Calculated properties

HSE06 gives Mg2Zn2SeS3 (C2, No. 5) a computed band gap of 3.6 eV.
r2SCAN+D3(BJ) predicts that AsSe4SF (P1) has a computed band gap of 1.0 eV.
HSE06 predicts that InAl2B2N5 (Imm2, No. 44) has a computed band gap of 3.4 eV.
OFR2 gives BaPt2As (I-42d) (-3% uniaxial strain along [110], other dimensions held) a computed band gap of 0.0 eV.